Computed values

Formula; Symmetry; System; Functional; Remark; Principal ¹⁷⁷Hf hyperfine value (smallest in size) [MHz]; Principal ¹⁷⁷Hf hyperfine value (middle in size) [MHz]; Principal ¹⁷⁷Hf hyperfine value (largest in size) [MHz]
HfO2; Pca21; Si on Hf's site next to a vacancy of O, charge -3, spin 1/2, on the O site with 3 Hf at a mean 2.10 Å, about C1 symmetry, nucleus: Hf with 6 O at 2.03 to 2.23 Å, 3.14 Å from the atom with the most spin; HSE06; "hardly checked against measurements for such a metal; the electron may be partly the host's own; the orbital term is left out, and may be large; the isotropic part lacks core polarization"; 183; 186; 215